Compound & Symmetry & Functional & Result \\
\hline
Ga4Al3N4As3 & Imm2 & r2SCAN & theoretical density 5.054 g/cc; average nearest-neighbor distance 2.100 Å; a-axis length 3.536 Å; b-axis lattice constant 3.543 Å; length of lattice vector c 33.61 Å; average distance from the N site to its 4 nearest neighbors 2.004 Å \\
monoclinic Cu$_{4}$Ge$_{2}$Se$_{3}$S$_{3}$ & Pm, No. 6 & r2SCAN & theoretical density 4.744 g/cc; average nearest-neighbor distance 2.286 Å; a-axis length 5.332 Å; b-axis lattice constant 3.662 Å; length of lattice vector c 13.35 Å; lattice parameter β (conventional cell) 100.3 degrees \\
monoclinic Si$_{5}$Te$_{6}$ & C2/m, No. 12 & r2SCAN & theoretical density 5.402 g/cc; average nearest-neighbor distance 2.767 Å; a-axis length 6.971 Å; b-axis lattice constant 12.15 Å; length of lattice vector c 6.983 Å; lattice parameter β (conventional cell) 109.6 degrees \\
trigonal Sc$_{2}$CF$_{2}$ & P$\bar{3}$m1, No. 164 & r2SCAN+rVV10 & theoretical density 3.824 g/cc; average nearest-neighbor distance 2.210 Å; a-axis length 3.302 Å; average distance from the Sc site to its 6 nearest neighbors 2.238 Å \\